Computed values

When Zn vacancy in ZnAlON (Pmc21) is calculated with r²SCAN+rVV10, against HSE06's band edges, the donor ionization energy is 3.23 eV.

When Pd substituting for Sc ($\mathrm{Pd_{Sc}}$) in O7 Sc2 Ti2 (C2/m, #12) is calculated with r²SCAN, against HSE06's band edges, the donor ionization energy is 3.19 eV, the acceptor CTL w.r.t. VBM is 2.70 eV and the depth of the defect's deepest level from the nearer band edge is 2.70 eV.

We ran r²SCAN+rVV10, against HSE06's band edges on N substituting for O ($\mathrm{N_{O}}$) in Au2 O10 Se3 (Cmc2$_{1}$, #36) and found that its donor ionization energy is 0.99 eV and its depth of the defect's deepest level from the nearer band edge is 0.99 eV.

We ran r²SCAN, against HSE06's band edges on P in an interstitial position ($\mathrm{P_{i}}$) in pseudowollastonite-type strontium metasilicate and found that its donor ionization energy is 2.92 eV, its acceptor CTL w.r.t. VBM is 4.44 eV and its depth of the defect's deepest level from the nearer band edge is 3.01 eV.

When Cr substituting for Bi ($\mathrm{Cr_{Bi}}$) in Bi14 O24 S1 (Cm, #8) is calculated with r²SCAN, against HSE06's band edges, the donor ionization energy is 1.59 eV, the acceptor CTL w.r.t. VBM is 3.29 eV and the depth of the defect's deepest level from the nearer band edge is 1.84 eV.

We ran r²SCAN+rVV10, against HSE06's band edges on N in an interstitial position ($\mathrm{N_{i}}$) in ordered Mg$_{0.2}$Hg$_{0.4}$Cd$_{0.4}$Se (I$\bar{4}$m2, #119) and found that its donor ionization energy is 0.52 eV and its depth of the defect's deepest level from the nearer band edge is 0.46 eV.

We ran r²SCAN+rVV10, against HSE06's band edges on Pd in an interstitial position ($\mathrm{Pd_{i}}$) in Ag2 Ge1 S1 Se2 (Cmc2$_{1}$, #36) and found that its donor ionization energy is 0.82 eV and its depth of the defect's deepest level from the nearer band edge is 0.25 eV.

We ran a hydrogen-like model (on r²SCAN+rVV10's band mass) on interstitial Al in Bi2Se3 (C2/m) (remark: a hydrogen-like estimate) and found that its donor ionization energy is 0.00 eV and its depth of the defect's deepest level from the nearer band edge is 0.02 eV.

We ran r²SCAN, against HSE06's band edges on Ti on Zr's site in Ruddlesden-Popper Ba2ZrO4 (I4/mmm) and found that its donor ionization energy is 3.92 eV, its acceptor CTL w.r.t. VBM is 4.13 eV and its depth of the defect's deepest level from the nearer band edge is 0.69 eV.

We ran r²SCAN+rVV10, against HSE06's band edges on Sb substituting for Se ($\mathrm{Sb_{Se}}$) in silicon(IV) selenide (P2$_{1}$/c, #14) and found that its donor ionization energy is 2.35 eV, its acceptor CTL w.r.t. VBM is 1.99 eV, its depth of the defect's deepest level from the nearer band edge is 1.25 eV, its photon energy ħω_max at the maximum of the defect emission band is 1.77 eV and its classical barrier for nonradiative carrier capture is 3.60 eV.

We ran r²SCAN, against HSE06's band edges on Cd in an interstitial position ($\mathrm{Cd_{i}}$) in Fe1 Ge1 Si30 (P1, #1) and found that its donor ionization energy is 0.53 eV and its depth of the defect's deepest level from the nearer band edge is 0.53 eV.

When a Si antisite on the Lu site ($\mathrm{Si_{Lu}}$) in X2-lutetium monosilicate is calculated with r²SCAN, against HSE06's band edges, the donor ionization energy is 2.03 eV, the acceptor CTL w.r.t. VBM is 4.43 eV and the depth of the defect's deepest level from the nearer band edge is 2.03 eV.

When S in an interstitial position ($\mathrm{S_{i}}$) in Ba1 Mg1 O2 (P3$_{1}$21, #152) is calculated with r²SCAN, against HSE06's band edges, the donor ionization energy is 3.35 eV, the acceptor CTL w.r.t. VBM is 2.68 eV and the depth of the defect's deepest level from the nearer band edge is 2.03 eV.

We ran r²SCAN, against HSE06's band edges on Fe on Sn's site in Zn2SnSiN4 (Pmn21) and found that its donor ionization energy is 1.97 eV, its acceptor CTL w.r.t. VBM is 1.06 eV and its depth of the defect's deepest level from the nearer band edge is 1.06 eV.

We ran r²SCAN, against HSE06's band edges on interstitial Cl in Ca4Ta2O9 (P-3c1) and found that its donor ionization energy is 4.13 eV, its acceptor CTL w.r.t. VBM is 2.12 eV and its depth of the defect's deepest level from the nearer band edge is 2.12 eV.

When Ge on Se's site in Zn4Te3Se (P-43m) is calculated with r²SCAN+rVV10, against HSE06's band edges, the donor ionization energy is 1.84 eV, the acceptor CTL w.r.t. VBM is 0.66 eV and the depth of the defect's deepest level from the nearer band edge is 0.87 eV.

We ran a hydrogen-like model (on r²SCAN+rVV10's band mass) on K in an interstitial position ($\mathrm{K_{i}}$) in O11 Ta2 W2 (R$\bar{3}$m, #166) (remark: a hydrogen-like estimate) and found that its donor ionization energy is 0.02 eV and its depth of the defect's deepest level from the nearer band edge is 0.02 eV.

We ran r²SCAN+rVV10, against HSE06's band edges on H in an interstitial position ($\mathrm{H_{i}}$) in Ag1 Cl5 Na4 (I4/m, #87) and found that its donor ionization energy is 2.08 eV, its acceptor CTL w.r.t. VBM is 2.44 eV, its depth of the defect's deepest level from the nearer band edge is 2.08 eV and its H⁺ interstitial formation energy at the valence band edge is 0.43 eV.

We ran r²SCAN+rVV10, against HSE06's band edges on Ge substituting for S ($\mathrm{Ge_{S}}$) in bismuth disulfide (C2/m, #12) and found that its donor ionization energy is 0.75 eV, its acceptor CTL w.r.t. VBM is 1.08 eV and its depth of the defect's deepest level from the nearer band edge is 0.84 eV.

We ran r²SCAN, against HSE06's band edges on Cr substituting for Ga ($\mathrm{Cr_{Ga}}$) in ordered Ga$_{0.75}$Al$_{0.25}$P (P$\bar{4}$3m, #215) and found that its donor ionization energy is 1.59 eV, its acceptor CTL w.r.t. VBM is 1.21 eV and its depth of the defect's deepest level from the nearer band edge is 1.08 eV.

We ran r²SCAN, against HSE06's band edges on Li in an interstitial position ($\mathrm{Li_{i}}$) in Ir3 Si5 (P2$_{1}$/c, #14) and found that its donor ionization energy is 0.19 eV, its acceptor CTL w.r.t. VBM is 1.31 eV and its depth of the defect's deepest level from the nearer band edge is 0.19 eV.

When Ge in an interstitial position ($\mathrm{Ge_{i}}$) in Cd5 O6 Zn1 (C2/m, #12) is calculated with a hydrogen-like model (on r²SCAN's band mass) (remark: a hydrogen-like estimate), the donor ionization energy is 0.00 eV and the depth of the defect's deepest level from the nearer band edge is 0.06 eV.

When interstitial As in BiTa7O19 (P-6c2) is calculated with r²SCAN, against HSE06's band edges, the donor ionization energy is 1.12 eV, the acceptor CTL w.r.t. VBM is 3.29 eV and the depth of the defect's deepest level from the nearer band edge is 1.83 eV.

When Se in an interstitial position ($\mathrm{Se_{i}}$) in Hf1 O6 Sr4 (R$\bar{3}$c, #167) is calculated with r²SCAN, against HSE06's band edges, the donor ionization energy is 3.66 eV, the acceptor CTL w.r.t. VBM is 3.73 eV and the depth of the defect's deepest level from the nearer band edge is 1.71 eV.

When C in an interstitial position ($\mathrm{C_{i}}$) in wurtzite-stannite Cu$_{2}$HgGeS$_{4}$ (Pmn2$_{1}$, #31) is calculated with r²SCAN, against HSE06's band edges, the donor ionization energy is 1.04 eV and the depth of the defect's deepest level from the nearer band edge is 0.15 eV.

When S in an interstitial position ($\mathrm{S_{i}}$) in Bi2 O5 Zr1 (Pnma, #62) is calculated with r²SCAN, against HSE06's band edges, the donor ionization energy is 1.17 eV, the acceptor CTL w.r.t. VBM is 1.69 eV and the depth of the defect's deepest level from the nearer band edge is 1.17 eV.

We ran r²SCAN, against HSE06's band edges on an O monovacancy ($\mathrm{V_{O}}$) in B2 Ca1 O6 Sn1 (R$\bar{3}$, #148) and found that its donor ionization energy is 2.76 eV and its depth of the defect's deepest level from the nearer band edge is 2.76 eV.

When Pd substituting for Mg ($\mathrm{Pd_{Mg}}$) in ordered Mg$_{0.75}$Cd$_{0.25}$S (P$\bar{4}$3m, #215) is calculated with r²SCAN, against HSE06's band edges, the donor ionization energy is 2.65 eV, the acceptor CTL w.r.t. VBM is 2.34 eV and the depth of the defect's deepest level from the nearer band edge is 1.43 eV.

We ran r²SCAN, against HSE06's band edges on an O monovacancy ($\mathrm{V_{O}}$) in Al5 O12 Sc3 (Ia$\bar{3}$d, #230) and found that its donor ionization energy is 1.85 eV and its depth of the defect's deepest level from the nearer band edge is 1.85 eV.

When Mg in an interstitial position ($\mathrm{Mg_{i}}$) in aluminium monoxycarbide (R$\bar{3}$m, #166) is calculated with r²SCAN, against HSE06's band edges, the donor ionization energy is 0.21 eV and the depth of the defect's deepest level from the nearer band edge is 0.78 eV.

We ran r²SCAN+rVV10, against HSE06's band edges on P substituting for Si ($\mathrm{P_{Si}}$) in S1 Se1 Si1 (P2$_{1}$/c, #14) and found that its donor ionization energy is 1.80 eV, its acceptor CTL w.r.t. VBM is 2.06 eV and its depth of the defect's deepest level from the nearer band edge is 1.80 eV.

We ran r²SCAN, against HSE06's band edges on a native Zn interstitial ($\mathrm{Zn_{i}}$) in α-zinc molybdenum oxide and found that its donor ionization energy is 1.36 eV, its acceptor CTL w.r.t. VBM is 4.69 eV and its depth of the defect's deepest level from the nearer band edge is 1.36 eV.